Simulation summary

RhIrGa2 (space group P4/mmm, tetragonal) by r²SCAN -> colour CIELAB (L*) 74, colour CIELAB (a*) 0.00, colour CIELAB (b*) 0.00, colour CIELAB (C*) 0.00
Ca5PtGa2 (space group I4/mcm, tetragonal) by r²SCAN -> formation energy -0.5 eV/atom
Ti2MoSn (space group P4/mmm) by r²SCAN -> absorption of a small sphere in water (400 to 700 nm) 11 μm²/μm³, absorption of a small sphere in water (700 to 1350 nm) 3.9 μm²/μm³
Pd2ZnAl8 (space group C2/m, monoclinic) by r²SCAN -> quadrupole coupling size (Zn) 8.26 MHz, highest NQR line (Zn) 2.44 MHz